Simulation summary

| compound | space group | theory | result |
|---|---|---|---|
| Mg3Rh2Pd | Cmmm, #65 | DFT (r2SCAN) | width of hyperbolic range 0.00 eV; mean interband ε2 from 800 to 2500 nm 23 |
| CsKCuBr4 | P21/m, #11 | r2SCAN+U+rVV10 | Curie Weiss temperature -8.3 K |
| catangasite (Ca3Ga3TaSi2O14) | - | DFT (r2SCAN) | theoretical band gap 4.76 eV |
| LaNiRhGaP | P4/nmm | DFT (r2SCAN) | width of hyperbolic range 0.00 eV; mean interband ε2 from 800 to 2500 nm 29 |
| SrCa6Rh | C2/c, #15 | DFT (r2SCAN) | states at the Fermi level per eV per atom of its element (Sr 4d) 0.94; states at the Fermi level per eV per atom of its element (Ca 3d) 0.45; states at the Fermi level per eV per atom of its element (Rh 4d) 0.087 |
| CsEuZnO3 | Cmcm, #63 | DFT (r2SCAN) | quadrupole coupling size (Zn) 24.5 MHz; highest NQR line (Zn) 6.89 MHz |
| orthorhombic WF6 | - | hybrid DFT (HSE06) | theoretical least direct gap 6.99 eV; theoretical band gap with spin-orbit coupling 6.87 eV; theoretical least direct gap with spin-orbit coupling 6.87 eV |
| NbGa2Al | I-4m2 | DFT (r2SCAN) | electrons per atom (filled shells, Al 3p) 2.0; band centre from the Fermi level (filled shells, Al 3p) -4.36 eV |